## HfNb3Mo3Al [#146]
OFR2 results
calculated band gap: 0.00 eV

## CaZn2O3 [#156]
HSE06@PBE results
calculated band gap: 2.91 eV

## LaCrCl2F4 [I4/mmm], -1% biaxial strain in the (001) plane
HSE12s results
calculated band gap: 4.76 eV

## Sr3Ga [P4/mmm]
HSE results
calculated band gap: 0.00 eV

## Sr2PtIn3Ga4 [#115]
HSE results
calculated band gap: 0.00 eV

## Ir6Pt [#12]
HSE results
calculated band gap: 0.00 eV

## Rb2SBr4 [#139]
HSE results
calculated band gap: 3.13 eV

## CrRh5 [#123], under uniaxial strain of -1.2% in the [100] direction
r²SCAN results
calculated band gap: 0.00 eV